DFT results

Mo substituting for Si at the tetragonal MoSi2(110)/N-terminated WC-type TaN(0001) coincidence interface, interface supercell with 4:9 surface cells, twist 0.1°, TaN strain components 2.8% and 2.5%, 1 antisite atom per 0.71 nm² / r²SCAN (remark: not checked against measurements; an idealized interface, with no sites tried inside the TaN; the host has moments that may be an artifact; the fracture surfaces are metastable) / free-surface segregation energy from a substitutional site in bulk MoSi2 (negative if bound) (antisite atom on the TaN fracture surface): -4.14 eV